ZrAs₂ in P4/nmm, #129 by DFT-r2SCAN => shortest As–As distance 2.66 Å, nearest-neighbour Zr–As distance 2.81 Å
Se in C222₁, #20 by r2SCAN+rVV10 => shortest Se–Se distance 2.27 Å
BaAuIn in P6̄m2, #187 by DFT-r2SCAN => nearest-neighbour Au–In distance 2.83 Å, nearest-neighbour Ba–Au distance 3.62 Å
Hf₂FeRu in P4/mmm, #123 by DFT-r2SCAN => nearest-neighbour Hf–Fe distance 2.74 Å, nearest-neighbour Hf–Ru distance 2.79 Å
Y₂Co₄GaGe₃ in P4̄m2, #115 by DFT-r2SCAN => nearest-neighbour Co–Ge distance 2.33 Å, nearest-neighbour Co–Ga distance 2.38 Å, nearest-neighbour Y–Co distance 3.06 Å
RbCe(SO₄)₂·H₂O in P2₁/c, #14 by r2SCAN+U => nearest-neighbour H–O distance 0.97 Å, nearest-neighbour S–O distance 1.47 Å, nearest-neighbour Ce–O distance 2.43 Å, nearest-neighbour Rb–O distance 2.87 Å
Y₄SiI₅ in C2/m, #12 by r2SCAN+rVV10 => nearest-neighbour Y–Si distance 2.69 Å, nearest-neighbour Y–I distance 3.08 Å
AgZn₆Al in P4/mmm, #123 by DFT-r2SCAN => nearest-neighbour Zn–Al distance 2.73 Å, shortest Zn–Zn distance 2.73 Å, nearest-neighbour Ag–Zn distance 2.77 Å